According to HSE06 hybrid DFT, N substituting for Te (N_Te) in tetragonal YAgTe2 (space group P-421m) has a transition level above valence band (0/-1) of 0.02 eV and a transition level below conduction band (0/-1) of 1.43 eV.

According to HSE06 hybrid DFT, La on Ca's site in Ca2Bi2Se5 (space group P-3m1) has a transition level above valence band (+1/0) of 1.44 eV and a transition level below conduction band (+1/0) of 0.00 eV.

At the DD-RSH-CAM level, Cl substituting for O (Cl_O) in trigonal Ba5Ta4O15 (space group P-3m1) (Wyckoff 6i, at 0.16 0.84 0.39 in direct coordinates) (remark: further charges may be stable) shows a transition level above valence band (+1/0) of 5.09 eV and a transition level below conduction band (+1/0) of 0.54 eV.

At the DD-RSH-CAM level, a Se-on-As antisite (Se_As) in orthorhombic arsenic(III) selenide (space group Pnma) (4c (0.37, 0.25, 0.96)) (remark: The perfect crystal gains by a distortion that a defect or a carrier set off in another calculation, so it is probably unstable at 0 K, and these numbers are for the undistorted form) shows a transition level above valence band (+1/-1) of 0.75 eV and a transition level below conduction band (+1/-1) of 0.46 eV.

According to HSE06 hybrid DFT, Mg substituting for Ga paired with a vacancy on the Ga sublattice (Mg_Ga–V_Ga) in zinc-blende gallium monophosphide (remark: Mg_Ga–v_Ga(-1) can rearrange into a lower defect; Mg_Ga–v_Ga can rearrange into a lower defect) has a transition level above valence band (-1/-2) of 0.75 eV and a transition level below conduction band (-1/-2) of 1.49 eV.

At the r2SCAN meta-GGA level, Al substituting for Si paired with Ge substituting for Si (Al_Si–Ge_Si) in 4H-carborundum shows a transition level above valence band (0/-1) of 0.10 eV.

According to r2SCAN with HSE06 band edges, Al on Ti's site in NaCuTiS3 (space group Pnma) (remark: further charges may be stable) has a transition level above valence band (0/-1) of 0.51 eV and a transition level below conduction band (0/-1) of 0.45 eV.

According to r2SCAN with HSE06 band edges, N vacancy in Ba2ZnN2 (space group I4/mmm) (remark: further charges may be stable) has a transition level above valence band (+1/0) of 1.26 eV and a transition level below conduction band (+1/0) of 0.01 eV.

According to DD-RSH-CAM, N substituting for S (N_S) in trigonal BaCu2GeS4 (space group P3121) (6c (0.09, 0.76, 0.5)) has a transition level above valence band (0/-1) of 1.36 eV and a transition level below conduction band (0/-1) of 1.70 eV.

According to HSE06 hybrid DFT, S vacancy in KAuS5 (space group Ibam) (site 16k at 0.21 0.18 0.11) (remark: From another starting structure this defect rearranged the whole cell, so a lower form exists, its energies are upper limits, and its levels may be wrong) has a transition level above valence band (+1/0) of 0.09 eV and a transition level below conduction band (+1/0) of 2.53 eV.

According to r2SCAN with HSE06 band edges, a N-on-Ga antisite (N_Ga) in tetragonal ordered Ga0.5Al0.5N (space group I-42d) (remark: further charges may be stable) has a transition level above valence band (-1/-3) of 3.91 eV and a transition level below conduction band (-1/-3) of 0.32 eV.

At the HSE06 hybrid DFT level, a vacancy on the Ge sublattice (V_Ge) in orthorhombic BaCu6Ge2S8 (space group Pbcm) (4c (0.01, 0.25, 0)) (remark: further charges may be stable) shows a transition level above valence band (+2/+1) of 0.17 eV, a transition level below conduction band (+2/+1) of 1.92 eV, a transition level above valence band (+1/-1) of 0.50 eV, a transition level below conduction band (+1/-1) of 1.59 eV, a transition level above valence band (-1/-2) of 0.80 eV and a transition level below conduction band (-1/-2) of 1.29 eV.

According to r2SCAN with HSE06 band edges, O vacancy in wadsleyite (Mg2SiO4) (space group Imma) (site 4e at 0 0.25 0.78) (remark: further charges may be stable) has a transition level above valence band (+2/+1) of 2.76 eV, a transition level below conduction band (+2/+1) of 3.87 eV, a transition level above valence band (+1/0) of 4.28 eV and a transition level below conduction band (+1/0) of 2.35 eV.

At the HSE06 hybrid DFT level, a Tm-on-Rb antisite (Tm_Rb) in monoclinic RbTmP4O12 (space group P21/c) (remark: further charges may be stable; 4f levels left out) shows a transition level above valence band (+2/+1) of 5.65 eV, a transition level below conduction band (+2/+1) of 1.93 eV, a transition level above valence band (+1/0) of 6.81 eV and a transition level below conduction band (+1/0) of 0.77 eV.

According to PBE0, Ta substituting for Sn paired with a vacancy on the O sublattice (Ta_Sn–V_O) in rutile tin(IV) oxide (space group P42/mnm) has a transition level above valence band (+3/+1) of 2.65 eV.

According to HSE06 hybrid DFT, F on O's site in Sr2MgTeO6 (space group C2/m) (site 8j at 0.02 0.26 0.28) (remark: further charges may be stable) has a transition level above valence band (+1/-1) of 3.52 eV and a transition level below conduction band (+1/-1) of 1.07 eV.